Calculated properties

## La$_2$CuAuZn$_4$Ge$_2$ (space group No. 38)
PBEsol results
bulk modulus: 92 GPa

## Mn$_3$Si (space group No. 223)
WC results
computed band gap: 0.00 eV
lab value: Mn3Si (Fm-3m): band gap 0 eV (metallic, no gap)

## BaSrPb$_4$Te$_6$ (space group No. 12), -3.6% [010] uniaxial strain
PBEsol results
computed band gap: 1.19 eV

## Mg$_2$NiO$_3$ (space group No. 71), -1% [100] uniaxial strain
r2SCAN+rVV10 results
volume: 9.1 Å³ per atom